Calculated properties

Calculations on TaWMoN$_{3}$ [R3] (ε = +1.5% along [0001], all other strain components zero) with OFR2 yield an electronic DOS in a window of about ±0.4 eV centered on the Fermi energy of 0.439 states/eV per atom.

With rev-vdW-DF2, we obtain for Ti$_{4}$S$_{4}$Se$_{3}$Te [P3m1] an electronic DOS in a window of about ±0.4 eV centered on the Fermi energy of 0.418 states/eV per atom.

Calculations on Zr$_{4}$Fe$_{7}$Ge$_{6}$ [Im$\bar{3}$m] with r2SCAN meta-GGA yield an electronic DOS in a window of about ±0.4 eV centered on the Fermi energy of 0.803 states/eV per atom, a spin polarisation in the vicinity of the Fermi level of -42.74 % and a maximum site-projected spin moment of 2.715 μB.

With DFT (PBEsol), we obtain for ZrPd$_{3}$Te$_{2}$Se$_{6}$ [P1] an electronic DOS in a window of about ±0.4 eV centered on the Fermi energy of 0.396 states/eV per atom.

Calculations on Ca$_{8}$Pd$_{5}$AuZn$_{2}$ [Fmm2] (ordered, space group Fmm2, 33% unlike pairs) with r²SCAN+SOC yield an electronic DOS in a window of about ±0.4 eV centered on the Fermi energy of 0.422 states/eV per atom.

Calculations on Ta$_{7}$Co$_{6}$ mu phase (uniaxial strain ε = +2% along [0001]) with r2SCAN meta-GGA yield an electronic DOS in a window of about ±0.4 eV centered on the Fermi energy of 1.025 states/eV per atom, an E$_{strain}$ of 5.765 meV per atom and a tension-positive uniaxial stress of 6.467 GPa.

With SOGGA11, we obtain for MgNiAg4Si2S8 [Amm2] an electronic DOS in a window of about ±0.4 eV centered on the Fermi energy of 0.372 states/eV per atom, a spin polarisation in the vicinity of the Fermi level of -24.38 % and a maximum site-projected spin moment of 1.091 μB.

Calculations on NbCoGe [Pnma] (uniaxial strain ε = +2.25% along [001]) with DFT (PBEsol) yield an electronic DOS in a window of about ±0.4 eV centered on the Fermi energy of 0.630 states/eV per atom, an E$_{strain}$ of 5.128 meV per atom and a tension-positive uniaxial stress of 5.303 GPa.

With DFT (PBEsol), we obtain for Co$_{5}$Ti$_{6}$ [Immm] (using the Co$_{5}$Al$_{6}$ cell parameters) an electronic DOS in a window of about ±0.4 eV centered on the Fermi energy of 1.103 states/eV per atom, an arithmetic mean of the Voigt and Reuss shear moduli of 50.54 GPa, a polycrystalline Young's modulus (Hill) of 141.9 GPa, a polycrystalline Poisson's ratio ν (Hill average) of 0.404, a v$_{L}$ (polycrystal) of 6.572 km/s and a S-wave velocity of the polycrystalline material of 2.639 km/s.

With DFT (PBEsol), we obtain for Zr$_{8}$Cu$_{2}$AsP [P4/m] (at a pressure of 20 GPa) an electronic DOS in a window of about ±0.4 eV centered on the Fermi energy of 0.784 states/eV per atom.

With MS-B86bl, we obtain for Ag2CuIn9 [C2/m] an electronic DOS in a window of about ±0.4 eV centered on the Fermi energy of 0.364 states/eV per atom.

Calculations on AgBiSb$_{2}$Te$_{4}$ [Fmmm] with r²SCAN+D3(BJ) yield an electronic DOS in a window of about ±0.4 eV centered on the Fermi energy of 0.430 states/eV per atom.